crystal  space group  case  theory  calculated smallest valence-to-conduction band gap at the same k-point [eV]
ZnSiN2  R-3m, No. 166  uniaxial strain ε = -0.5% along [11-20]  HSE06  4.333
ThOsH6  R-3m, No. 166  pressure: 6 GPa  PBEsol+SOC  2.296